Computed values

Task: estimate the PBEsol result for the gallium aluminum nitride Ga4Al3N7 (R3m).
Answer: formation energy -0.99 eV per atom

Q: What does PBEsol give for Fe5MnCoNi5 (Cm)?
A: The formation energy is 0.03 eV per atom.

Task: estimate the PBEsol result for the barium lithium bismuth telluride BaLiBiTe3 (P21/m).
Answer: formation energy -0.93 eV per atom

Task: estimate the PET-MAD-S 1.6 (machine-learned potential) result for Sn4PbGe3Se2Te6 (Pm).
Answer: formation energy -0.24 eV per atom

Task: estimate the PET-OMat-S (machine-learned potential) result for the Pt-Co-Ni-Ga compound Pt4Co3NiGa4 (P-1).
Answer: formation energy -0.35 eV per atom

Q: What does PBEsol give for Pd3PtSn8 (Pm-3m)?
A: The formation energy is -0.44 eV per atom.

Q: What does r²SCAN+rVV10 give for Ga2Al5Sb7 (R3m) (remark: doubtful: it includes the strain energy of another functional's geometry)?
A: The formation energy is -0.23 eV per atom.

Q: What does r2SCAN give for AsSe2 (C2/m) (remark: doubtful: it includes the strain energy of another functional's geometry)?
A: The formation energy is -0.07 eV per atom.

Task: estimate the r²SCAN+D3(BJ) result for Cu2In2Se3S (C2).
Answer: formation energy -0.57 eV per atom

Task: estimate the HSE06 result for the Ni-Au-Cu-Sn compound Ni2AuCuSn4 (P-3m1) (remark: doubtful: it includes the strain energy of another functional's geometry).
Answer: formation energy -0.20 eV per atom

Task: estimate the PET-MAD-S 1.6+D3(BJ) (machine-learned potential) result for the hafnium zirconium tin sulfide HfZrSn2S8 (C2/m).
Answer: formation energy -1.21 eV per atom

Task: estimate the GAM result for the Ni-In compound Ni5In (Cmmm) (remark: doubtful: it includes the strain energy of another functional's geometry).
Answer: formation energy -0.02 eV per atom

Task: estimate the HSE06 result for Cs2GeBrCl4I (I4mm).
Answer: formation energy -1.36 eV per atom

Q: What does PET-OMAD-S (machine-learned potential) give for the Ca-Y-Rh-Ga compound CaYRhGa (Amm2)?
A: The formation energy is -0.60 eV per atom.

Task: estimate the rev-vdW-DF2 result for Sn3S5Se (Cm).
Answer: formation energy -0.48 eV per atom

Q: What does HSE06 give for Pb2HgS2I2 (C2/m)?
A: The formation energy is -0.59 eV per atom.

Task: estimate the r2SCAN result for ordered In0.6Ga0.4P (Imm2).
Answer: formation energy -0.42 eV per atom

Q: What does r2SCAN give for ScInN2 (Pmma)?
A: The formation energy is -1.03 eV per atom.

Task: estimate the HSE06 result for Ga3AlBAs5 (Imm2) (remark: doubtful: it includes the strain energy of another functional's geometry).
Answer: formation energy -0.31 eV per atom

Q: What does WC give for Cs3RbTeSSe4 (Cm) (remark: doubtful: it includes the strain energy of another functional's geometry)?
A: The formation energy is -0.81 eV per atom.

Task: estimate the PBEsol result for PdPt5CoAl2 (Fmm2).
Answer: formation energy -0.56 eV per atom

Task: estimate the MACE-MPA-0 (machine-learned potential) result for InScAl2O6 (Cm).
Answer: formation energy -2.79 eV per atom

Q: What does r²SCAN+D3(BJ)-ATM give for BaGeAs2 (I-42d)?
A: The formation energy is -0.72 eV per atom.

Task: estimate the LDA result for WMoS3Te (Pm) (remark: doubtful: it includes the strain energy of another functional's geometry).
Answer: formation energy -0.84 eV per atom